Calculated properties

* monoclinic zirconia, iridium incorporated on the zirconium sublattice, charge -2, spin 1/2, about C1 symmetry, nucleus: Zr with 7 O at 2.03 to 2.29 Å, 3.81 Å from the atom with the most spin: r2SCAN on HSE06 geometries (remark: hardly checked against measurements for such a metal; this charge is never the stable one; the isotropic part lacks core polarization; in a test radical the isotropic part was over 25% off the all-electron value) ⁹¹Zr dipolar hyperfine term T (A∥ = a_iso + 2T) -0.49 MHz